Simulation summary

According to r²SCAN, bulk diffusion of Cl in Rh (remark: this method missed its lab check) has an Em(Cl_Rh–V_Rh) of 2.29 eV and a migration barrier of the Cl interstitial or interstitialcy of 1.36 eV.